HSE06 hybrid DFT run on Cs2SrSnO4 [I-4, #82] finished: calculated E_g^dir = 4.22 eV, D_calc = 4.66 g cm⁻³, formation energy with respect to competing phases = 31 meV per atom
HSE06 hybrid DFT run on Cs2InRhTe2Se2 [P2/m, #10] finished: calculated E_g^dir = 1.17 eV, calculated band-gap energy (incl. SOC) = 0.90 eV
HSE06 hybrid DFT run on NaLi2In3Rh4F24 [R-3, #148] finished: calculated E_g^dir = 3.64 eV
vdW-DF-cx run on BaBi2O6 [P-31m, #162] finished: calculated E_g^dir = 1.55 eV [measured: optical gap 2.6 eV (diffuse reflectance)]
HSE06 hybrid DFT run on Rb2NbO3 [C2/m, #12] finished: calculated E_g^dir = 2.04 eV
r2SCAN+rVV10 run on RhSiTe [Pbca, #61] finished: calculated E_g^dir = 0.54 eV
HSE06 hybrid DFT run on kyawthuite (bismuth antimonate) finished: calculated E_g^dir = 4.39 eV, calculated band-gap energy (incl. SOC) = 4.06 eV, D_calc = 8.25 g cm⁻³, formation energy with respect to competing phases = -67 meV per atom
r2SCAN meta-GGA run on Ba3Au2Se2 [I213, #199] finished: calculated E_g^dir = 1.56 eV, calculated band-gap energy (incl. SOC) = 1.15 eV